Within HSE, CsLiPt in P4/nmm is found to have a theoretical smallest valence-to-conduction band separation at the same k-point of 1.47 eV.
ferruccite (sodium tetrafluoroborate) was studied in DD-r²SCANH, where its DD-r2SCANH minimum direct gap minus fundamental gap equals 0.24 eV.
LiAuCl2 in P63/mmc was studied in HSE, where its theoretical smallest valence-to-conduction band separation at the same k-point equals 4.40 eV.
Within r²SCAN, Tl2O3 in R-3c is found to have a mass of O2 liberated in step 1 per unit mass of starting material of 5.3 %.
Within r²SCAN, Cs2MgHgF6 in Fm-3m is found to have a total magnetic moment per atom of 0.00 μB/atom.
Within r²SCAN, LuNiSi3 in Cmmm is found to have a heat of formation of -0.67 eV atom⁻¹.
HTT lanthanum cuprate was studied in r²SCAN+rVV10, where its theoretical band-gap energy equals 0.87 eV.
RbNaTe in P4/nmm was studied in GGA-PBE, where its heat of formation equals -1.01 eV atom⁻¹.